r2SCAN+rVV10 predicts that a surface O atom (bonded to Hf, and to Al of the adsorbate; 0.1 Å below the adsorbate-free surface's top heavy atom) beside the adsorbed product of the step O-H* + AlMe2(OiPr) → O-AlMe(OiPr)* + CH4 on am-HfO2 with a surface OH concentration of 6.7 per nm² (0.84 nm⁻² coverage) (remark: one small patch, and a learned potential made the glass; the product may have lower forms) has a bond length O-Hf of 1.94 Å and a bond length O-Al (to the adsorbate) of 1.73 Å.
rev-vdW-DF2//r2SCAN+rVV10 predicts that the removal of one surface atom as GaCl3(g) on Cl/GaN(10-10) with 12.2 Cl atoms nm⁻² adsorbed on the originally clean surface (surface area of 0.99 nm² per cell) (remark: not checked against measurements; a rebuilt layer, which a real surface needn't reach; an upper bound) has a removal energy (at the easiest site found, with any ligands taken from the surface) of 1.61 eV.
optB86b-vdW on r2SCAN geometries gives Rh diffusion via vacancies in AlCTa2 (P6_3/mmc, no. 194) (substitutional on the Al site, paired with V_Al) (remark: the same calculation in r2SCAN missed its lab check) an activation energy of diffusion at a fixed vacancy concentration of 0.85 eV.
CCSD(T)//ωB97X-D3(BJ) gives the exchange reaction GaH2F(g) + SiH4(g) → GaH3(g) + SiH3F(g) (remark: not checked against measurements) a reaction enthalpy at 298 K of -24.7 kJ/mol.